DFT results

Formula	Case	Functional	Remark	Solute binding energy relative to a substitutional site in bulk Ru, negative if bound [eV]
Cl at the [1-100](11-21) STGB in hcp Ru (tilt axis [1-100], boundary plane (11-21))	most compressed Ru substitutional site, solute coverage 1/0.84 nm⁻²	DFT-r2SCAN	this method missed its lab check	-0.22